## formation of cyclo[CCH(O)CH2CH2CCHCHCH2]* and H* from cyclo[CCH(O)CH2CH2CCHCH2CH2]* on the Rh(100) facet
rev-vdW-DF2 results
remark: this method missed its lab check; the path may rise further; only an estimate, as no saddle converged
E_TS − E_IS, with the adsorbed reactant as initial state: 0.28 eV

## dissociation of adsorbed N2O into adsorbed NO and N on the Ir(111) surface precovered with 1.9 MeCp ligands per nm², supercell area of 1.61 nm²
rev-vdW-DF2 results
remark: this method missed its lab check on clean surfaces' barriers; the barrier may be too high, as the path starts above the reactants' lowest state
E_TS − E_IS, with the adsorbed reactant as initial state: 0.63 eV
reverse barrier height, E_b,rev, from products at infinite separation on the surface: 1.70 eV
energy of the activated complex relative to the reactant in the gas phase: -0.22 eV